- a-GaZnO (Ga:Zn = 1:5), Zn atom (bonded to 4 O; 2.92 Å from the defect) at interstitial H (charge -1; as a hydroxyl; nearest metals Zn at 2.5 Å, Zn at 2.6 Å, Zn at 2.7 Å, Zn at 2.8 Å and Zn at 2.9 Å): HSE06 on r²SCAN geometries (remark: such values missed their lab check; a learned potential made the glass; metals trap two of the electrons, and in HSE06 such forms are almost never as stable as charge +1; includes a lasting rearrangement of the glass) ⁶⁷Zn quadrupolar coupling constant C_Q 16.5 MHz